DFT results

HISS gives SnIn5Mg2Ni4 (space group No. 111) a density of states within about 0.4 eV of the Fermi level of 0.356 states/eV per atom and an energy of mixing from Ni4Mg3In5 and Ni4In5Sn3 in the P-43m structure of -3.578 meV/atom.
GGA-PBEsol predicts that AuAg3 (space group No. 194) has a volume of 16.8 Å³ per atom.